According to B3LYP-D4/C-PCM with no outer waters, [GeOF$_{2}$]²⁻(aq) (trigonal pyramidal, spin multiplicity 1) has a length of the Ge–F bond of 1.970 Å and a Ge–O$_{oxo}$ distance of 1.763 Å.